First-principles data

r2SCAN gives takedaite (tricalcium diborate) a static dielectric constant of 10.2.
r2SCAN+U+rVV10 and HSE06 predicts that C2H14Mn2N2O10P2 (P1, triclinic) has a static dielectric constant of 7.1.
r2SCAN and r2SCAN+rVV10 gives Ba2CaS4Sr (P2/m, monoclinic) a static dielectric constant of 12.1.
r2SCAN+U and HSE06 gives Rb2CrCl5·H2O (Pnma, orthorhombic) a static dielectric constant of 5.4.
r2SCAN+U and HSE06 predicts that RbVO(PO4) (P212121) has a static dielectric constant of 5.4.
r2SCAN predicts that bismuth orthoniobate (BiNbO4) (I41/a, tetragonal) has a static dielectric constant of 46.1. Experiment gives BiNbO4 (phase not stated) a static permittivity of 41.5 (ceramic, at 4.8 GHz).
r2SCAN gives Ge2O7ScY (C2, monoclinic) a static dielectric constant of 11.1.
r2SCAN predicts that Al2GeH2O6 (C2/c, monoclinic) has a static dielectric constant of 7.6.
r2SCAN and r2SCAN+rVV10 gives AsIn3Se3 (Cm, monoclinic) a static dielectric constant of 13.3.
r2SCAN+U and HSE06 gives cubic perovskite potassium manganese trifluoride (Pm-3m, cubic) a static dielectric constant of 12.0. Experiment gives it a static permittivity of 9.49 (infrared reflection).
r2SCAN and r2SCAN+rVV10 predicts that P8Sr5 (C2/m, monoclinic) has a static dielectric constant of 17.1.
r2SCAN+U and HSE06 gives brownmillerite-type Ca2Cr2O5 a static dielectric constant of 13.7.